Simulation summary

arsenic segregated at the Cu(111)∥Ru(0001) coincidence interface, most stable site, 1 solute atom per 0.72 nm² of interface area, commensurate at 13:12 surface cells, rotation 16.1°, ε(Ru) = -2.7% and -2.7% by DFT (r2SCAN) (remark: an idealized interface, with no sites tried inside the Ru) → shortest As–Cu interatomic distance involving the solute 2.43 Å, shortest As–Ru interatomic distance involving the solute 2.43 Å, q_Bader of the As solute -0.28 e, Voronoi volume of the As solute 12.6 Å^3
AP-stacked bilayer SnS2 along the sliding path from AbC AcB to AbC BaC, -4% equibiaxial strain, bottom-up stacking notation, uppercase anions by optB86b-vdW (remark: not checked against measurements) → peak interlayer shear stress τ_max 331 MPa